HfZr3O8 (space group P1, no. 1) | DFT-r2SCAN | electronic permittivity by r2SCAN: 4.96
Bi2TeO6 (space group Cmce, no. 64) | DFT-r2SCAN | electronic permittivity by r2SCAN: 5.42
Mg8Al8AsO8N7 (space group P1, no. 1) | DFT-r2SCAN | electronic permittivity by r2SCAN: 3.85
α-Ga4GeO8 | DFT-r2SCAN | electronic permittivity by r2SCAN: 3.62
corundum-type Mg4Ta2O9 | DFT-r2SCAN | electronic permittivity by r2SCAN: 3.58
Cs2AgNbS4 (space group Fddd, no. 70) | DFT-r2SCAN | electronic permittivity by r2SCAN: 3.93
K6ZnSe4 (space group P63mc, no. 186) | DFT-r2SCAN | electronic permittivity by r2SCAN: 3.65
Li2SrSe2 (space group P-3m1) | DFT-r2SCAN | electronic permittivity by r2SCAN: 4.37
BaSn3S4 (space group Pm) | DFT-r2SCAN | electronic permittivity by r2SCAN: 9.74
BaCuSiTe3 (space group Pc, no. 7) | DFT-r2SCAN | electronic permittivity by r2SCAN: 7.62
RbNdW2O8 (space group C2/c) | DFT-r2SCAN | electronic permittivity by r2SCAN: 4.04
SrLa2Sc2O7 (space group I4/mmm) | DFT-r2SCAN | electronic permittivity by r2SCAN: 4.36
BiScTe3 (space group R3m) | DFT-r2SCAN | electronic permittivity by r2SCAN: 13.80
Zn26SnO27 (space group F-43m, no. 216) | DFT-r2SCAN | electronic permittivity by r2SCAN: 6.53
Tm2S3 (space group P21/m, no. 11) | DFT-r2SCAN | electronic permittivity by r2SCAN: 6.35
rhombohedral perovskite KNbO3 | DFT-r2SCAN | electronic permittivity by r2SCAN: 4.88; vs experiment: KNbO3 (Amm2): electronic permittivity = 4.69
AgSbS (space group Pnma, no. 62) | DFT-r2SCAN | electronic permittivity by r2SCAN: 11.06
Ba5Ga6O14 (space group Cmc21, no. 36) | DFT-r2SCAN | electronic permittivity by r2SCAN: 3.42
Ag2HfS3 (space group Cmce, no. 64) | DFT-r2SCAN | electronic permittivity by r2SCAN: 8.99
Mg2CdSeS2 (space group Cmc21) | DFT-r2SCAN | electronic permittivity by r2SCAN: 4.46
LiSr2NH2 (space group Pnma, no. 62) | DFT-r2SCAN | electronic permittivity by r2SCAN: 4.79
Cd2ZnSe3 (space group Imm2) | DFT-r2SCAN | electronic permittivity by r2SCAN: 6.54
Ba2NF (space group R-3m, no. 166) | DFT-r2SCAN | electronic permittivity by r2SCAN: 4.82
ScSF (space group Pmmn, no. 59) | DFT-r2SCAN | electronic permittivity by r2SCAN: 4.63